Calculated properties

[rev-vdW-DF2] Cr₂AgScO₈ (#119), at 7.5 gigapascals: V/N = 11.8 A^3/atom